Computed values

monoclinic hafnium dioxide [P21/c, No. 14], V_Hf–W_Hf center, ground-state configuration in each charge state | DD-r2SCAN (remark: not checked against measurements) | Ω_rel for q = -3 with EF at the valence-band maximum 3.8 Å³ | relaxation volume ΔV_rel of the -3 charge state, Fermi energy at the conduction band edge 0.1 Å³